First-principles data

1. PdNi (C2/m), (001) surface, 8.6 Å film: LDA net magnetization 0.5 μB per atom
2. HfIn5MgO12Sc (C2): MACE-MPA-0+D3(BJ) (machine-learned potential) ΔH_f -2.2 eV atom⁻¹
3. wurtzite AlN (P63mc), (11-20) surface, 4.7 Å film: PBEsol E_vac − E_CBM 3.4 eV [experiment: AlN (P63mc): electron affinity 1.9 eV]
4. CoF4Li (P21/c), (010) face, slab thickness = 7.2 Å: r2SCAN (remark: not the ground state; doubtful) net magnetization 0.6 μB per atom
5. InN3Sc2 (Immm), (010) face, slab thickness = 6.8 Å: PBEsol surface energy γ 1.1 J/m²
6. AsP, neutral As-on-P antisite (site 3 of 3) in a sheet, 36-atom cell: r²SCAN+rVV10 ionization potential 4.7 eV
7. Al2BaP2 (P63/mmc), P-site Ge (GeP), 1 in every 12 substituted: PBE substitution energy E_sub 1.5 eV
8. magnesium dicarbide (I4/mmm): PBE calculated direct gap E_g,dir 3.616 eV
9. LiInO2 (I41/amd), (100) surface, 10.8 Å film: HSE06@PBE calculated direct gap E_g,dir 3.549 eV
10. GeSi2C2Sn (P3m1), N substituting for C (next to 3 Si and 1 Sn), 1 in 8: r²SCAN+D3(BJ) (remark: doubtful: it includes the strain energy of another functional's geometry) substitution energy E_sub -0.7 eV
11. InPb4Te5 (I4/mmm), (100) face, slab thickness = 9.0 Å: PBEsol density of states N(E) averaged over approximately E_F ± 0.2 eV 0.119 states/eV per atom
12. HfMoP (P-62m): PBEsol (remark: doubtful: it includes the strain energy of another functional's geometry) ΔH_f -1.1 eV atom⁻¹
13. NZr2 (P42/mnm): PBEsol density of states N(E) averaged over approximately E_F ± 0.2 eV 0.514 states/eV per atom
14. B4GaP5 (Cm), neutral P antisite on the B site (PB) (site 4 of 4), 30 atoms per supercell, pure elements as reference: PBE (remark: doubtful: it includes the strain energy of another functional's geometry) formation energy E_f 3.2 eV
15. BiBr5ISb, isolated sheet: PBE (remark: doubtful) E_vac − E_CBM 4.3 eV
16. GePdTi (P-62m): PBEsol ΔH_f -0.7 eV atom⁻¹
17. CsH4Na2O4Rb (Cm): SevenNet-0 (machine-learned potential) ΔH_f -1.3 eV atom⁻¹
18. CuAu-ordered In0.5Ga0.5P (P-4m2): HSE06@PBE calculated band gap 1.8 eV [experiment: In0.5Ga0.5P (phase not stated): band gap 1.83 eV (p-type)]
19. potassium yttrium tetrafluoride (R-3m), (11-20) face, slab thickness = 8.1 Å: PBE0 ionization potential 9.6 eV
20. AlGaIn2O6 (R3), Ga-site Sn (SnGa), 1 in every 4 substituted: PBE lattice constant a 5.314 Å, cell parameter along the c axis 13.91 Å, mean distance between the dopant and its 6 nearest neighbours 2.115 Å, ΔV_atom/V_atom 2.749 %
21. C4SiTi3 (P-43m): LDA (remark: doubtful: it includes the strain energy of another functional's geometry) ΔH_f 0.0 eV atom⁻¹
22. BrCaPSr (P4/mmm): PBEsol (remark: doubtful) G_VRH 25.62 GPa, polycrystalline Young's modulus (Hill) 64.33 GPa, second-order elastic constant C11 73.30 GPa, second-order elastic constant C12 39.70 GPa, second-order elastic constant C13 11.31 GPa, second-order elastic constant C33 125.2 GPa
23. cubic barium metatitanate, neutral vacant Ba site (VBa), 40 atoms per supercell, pure elements as reference: optB88-vdW (remark: doubtful: it includes the strain energy of another functional's geometry) formation energy E_f 9.1 eV
24. NaBiSe2 (Fd-3m), (001) surface, 12.1 Å film: MACE-MPA-0 (machine-learned potential) surface energy γ 0.2 J/m²